## Au12AgZn3 (P4/mmm, #123), neutral zinc antisite on the gold site (Zn_Au) (site 5 of 5), 32-atom cell
OFR2 results
electronic density of states near the Fermi level (within about 0.4 eV): 0.296 states/eV per atom

## Ti4Ag3Au3 (Cmmm)
MACE-MPA-0 (machine-learned potential) results
remark: doubtful: the cell and its end members may not have kept one structure
Ti2Au3–Ti2Ag3 mixing energy (I4/mmm endmembers as reference): -25.33 meV/atom

## RuAgF6 (R-3, #148), neutral silver interstitial (Ag_i), 32-atom cell
r2SCAN results
total spin magnetic moment of the cell: 11 μB
maximum atom-resolved spin moment: 1.986 μB

## CoPtCu2 (I-4m2, #119), (100) surface, 5.5 Å film
PBEsol results
surface formation energy: 2.15 J/m2

## TiNb2 (I4/mmm, #139), (101) surface, 12.4 Å film
r2SCAN results
electron work function: 3.53 eV

## double perovskite La2NiRuO6, antimony-on-nickel substitution (Sb_Ni), 1 in 4
PBEsol results
substitution energy: 0.03 eV

## Cs2CuAuCl6 (I4/mmm, #139), (100) surface, 3.6 Å film
optB88-vdW results
ionization potential (IP): 5.29 eV

## Ti3GaN2 (P63/mmc, #194), carbon-on-nitrogen substitution (C_N), 1 in 16
HSE06 results
substitution energy: 1.29 eV

## V5Al2 (C2/m, #12), (001) surface, 6.6 Å film
PET-OMat-S (machine-learned potential) results
surface formation energy: 2.35 J/m2

## UPb2TeO8 (P21/c, #14), (001) surface, 4.0 Å film
HISS results
remark: doubtful: it includes the strain energy of another functional's geometry
surface formation energy: 0.64 J/m2

## InGa4NAs4 (Cm, #8), neutral arsenic antisite on the gallium site (As_Ga) (site 4 of 4), 30-atom cell, from the pure elements
PBEsol results
remark: doubtful
formation enthalpy: 2.13 eV

## SnGe2 (Imma, #74), (001) surface, 6.0 Å film, hydrogen-capped
HSE06 results
calculated direct band gap: 1.365 eV

## NaFeS2O8 (C2/m), neutral S vacancy, 36-atom cell
r2SCAN+rVV10 results
remark: not the ground state
calculated widest DOS gap near the Fermi level EF: 0.972 eV
calculated energy separation between the highest filled and lowest empty states: 0.972 eV

## In2Ga3P5 (I-4m2, #119)
r2SCAN results
calculated widest DOS gap near the Fermi level EF: 1.557 eV
calculated energy separation between the highest filled and lowest empty states: 1.557 eV
lab value: Ga0.6In0.4P (alloy, F-43m): band gap = 1.85 eV (approximate; 30-35 nm film made by In ion implantation of GaP(111) and annealing)

## La2OSe2 (Cmc21, #36), (110) surface, 12.0 Å film
HSE06 results
calculated direct band gap: 2.497 eV

## Ta5RhPt4 (P4/mmm), neutral Pt vacancy (site 2 of 2), 40-atom cell
r2SCAN+D3(BJ)-ATM results
electronic density of states near the Fermi level (within about 0.4 eV): 0.627 states/eV per atom

## Ag2La4HgSn (Pmmm, #47), cadmium-on-silver substitution (Cd_Ag) (site 2 of 2), 25% Cd
r2SCAN results
electronic density of states near the Fermi level (within about 0.4 eV): 0.948 states/eV per atom

## Fe12Co3Ni (Pm-3m, #221)
LDA results
calculated bandgap: 0.00 eV

## Pd5Ag (P4/mmm, #123), neutral palladium vacancy (V_Pd) (site 3 of 3), 54-atom cell
PBEsol results
electronic density of states near the Fermi level (within about 0.4 eV): 1.394 states/eV per atom

## indium(III) antimonide-I, palladium-on-indium substitution (Pd_In), 1 in 16
PBEsol results
remark: doubtful
substitution energy: 0.56 eV

## Zr2Ni2GaSb (I-42d, #122), (110) surface, 8.4 Å film
r2SCAN+rVV10 results
surface formation energy: 2.18 J/m2

## Nb5BGe3 (P63/mcm, #193), neutral niobium vacancy (V_Nb) (17-fold site), 36-atom cell
mTASK results
electronic density of states near the Fermi level (within about 0.4 eV): 0.404 states/eV per atom

## CrGaSe3 (P21/m, #11)
LDA results
maximum atom-resolved spin moment: 3.149 μB

## CaLa3Pt8 (Cm)
HSE06 results
electronic density of states near the Fermi level (within about 0.4 eV): 0.426 states/eV per atom

## LaCr2P2 (I4/mmm, #139), (101) surface, 3.6 Å film
r2SCAN results
remark: doubtful
electron work function: 3.98 eV

## MoReSn2S8 (P-6m2, #187), bismuth-on-molybdenum substitution (Bi_Mo), 1 in 4
LDA results
remark: doubtful: the cells may differ in a second way, such as a distortion that only some of them made, so their differences needn't come from the stated change
electronic density of states near the Fermi level (within about 0.4 eV): 0.257 states/eV per atom

## ScVO3 (R-3), (11-20) surface, 10.3 Å film
HISS results
calculated bandgap: 1.46 eV

## ZnGa6SnN8 (Pm, #6), neutral zinc antisite on the gallium site (Zn_Ga) (site 5 of 6), 32-atom cell
HSE06 results
calculated widest DOS gap near the Fermi level EF: 2.161 eV
calculated energy separation between the highest filled and lowest empty states: 0.000 eV

## CoAg3Cu2 (C2/m), (110) surface, 10.3 Å film
HSE06 results
electron work function: 4.06 eV

## Zr5Ti3N8 (Cmm2, #35), hafnium-on-zirconium substitution (Hf_Zr) (site 1 of 4), 1 in 10
optPBE-vdW results
electronic density of states near the Fermi level (within about 0.4 eV): 0.392 states/eV per atom

## ZrPdSb (Pnma, #62)
HISS results
electronic density of states near the Fermi level (within about 0.4 eV): 0.337 states/eV per atom

## Ga3P2As (C2/m), (100) surface, 11.8 Å film
r2SCAN results
avg. NN distance rNN: 2.348 angstrom
film thickness (nucleus to nucleus): 10.41 angstrom
minimum interatomic distance: 2.215 angstrom